First-principles data

CaCu<sub>2</sub>O<sub>4</sub> in I4<sub>1</sub>/a
functional: r2SCAN+U+rVV10
net magnetization: 0.00 μB/atom

BeInGaSe<sub>4</sub> in I-4
functional: r2SCAN
net magnetization: 0.00 μB/atom

ThOSe in P4/nmm
functional: HSE06+D3
net magnetization: 0.00 μB/atom

NaAuSn in Pnma
functional: r2SCAN
net magnetization: 0.00 μB/atom

Nd<sub>2</sub>Ta<sub>2</sub>O<sub>7</sub>Cl<sub>2</sub> in C2/m
functional: r2SCAN
remark: 4f moments left out
net magnetization: 0.00 μB/atom

PrCu2Sn2 in I4/mmm
functional: r2SCAN+rVV10
remark: 4f moments left out
net magnetization: 0.00 μB/atom

CsCl-type YbPd
functional: r2SCAN
remark: the magnetic order is undecided
net magnetization: 0.00 μB/atom

RbSbB<sub>2</sub>O<sub>6</sub> in Pmn2<sub>1</sub>
functional: HSE06
net magnetization: 0.00 μB/atom

BaNd2CuO5 in P4/mbm
functional: r2SCAN+U+rVV10
remark: 4f moments left out; the magnetic order is undecided
net magnetization: 0.11 μB/atom

AgMg<sub>2</sub>AlS<sub>4</sub> in Pmn2<sub>1</sub>
functional: HSE06+D3
net magnetization: 0.00 μB/atom

ordered PtSe<sub>0.5</sub>S<sub>0.5</sub> in P-4m2
functional: r2SCANh
net magnetization: 0.00 μB/atom

LiCuF<sub>2</sub> in R-3m
functional: HSE06
net magnetization: 0.00 μB/atom

FeGaAl in Pmmm
functional: r2SCAN
net magnetization: 0.00 μB/atom

SrCaLaBiO<sub>6</sub> in Pc
functional: r2SCAN
net magnetization: 0.00 μB/atom

W<sub>5</sub>Ge<sub>3</sub> in I4/mcm
functional: r2SCAN
net magnetization: 0.00 μB/atom

KBa<sub>4</sub>Sb<sub>3</sub>O in I4/mcm
functional: r2SCAN
net magnetization: 0.00 μB/atom

Rb<sub>2</sub>Au<sub>3</sub> in Immm
functional: r2SCAN+rVV10
net magnetization: 0.00 μB/atom

BaMnTe2 in Pnma
functional: r2SCAN+rVV10
net magnetization: 0.00 μB/atom

CaAu<sub>2</sub>O<sub>4</sub> in I4<sub>1</sub>/amd
functional: r2SCAN+U
net magnetization: 0.00 μB/atom

Ba<sub>2</sub>LaPt in P4/nmm
functional: r2SCAN+rVV10
remark: the magnetic order is undecided
net magnetization: 0.03 μB/atom

Sr2YSbO6 in P21/c
functional: HSE06
net magnetization: 0.00 μB/atom

LaS<sub>2</sub> in Pnma
functional: r2SCAN
net magnetization: 0.00 μB/atom

CuNiGeO<sub>4</sub> in Imma
functional: r2SCAN+U
net magnetization: 0.00 μB/atom

SrCoRuO<sub>5</sub> in C2/c
functional: r2SCAN
net magnetization: 0.12 μB/atom